r2SCAN+U gives Na₂PbNpBr₈ [P2/m] a mean Bader basin volume (Na) of 10.2 Å³, a mean Bader basin volume (Pb) of 26.1 Å³, a mean Bader basin volume (Np) of 19.7 Å³ and a mean Bader basin volume (Br) of 42.7 Å³.